formula & symmetry & functional & volume [Å³/atom] \\
\hline
Pt3PdGeSi3 & #6 & DFT (PBE) & 16 \\